DFT (PBEsol) gives F substituting for O in HfTiNO (R3m) (25% F) a mean density of states in a window of roughly ±0.4 eV centred on E_F of 0.460 states/eV per atom. LDA (VWN) predicts that RbWO3 (Pm-3m) has a mean density of states in a window of roughly ±0.4 eV centred on E_F of 0.205 states/eV per atom.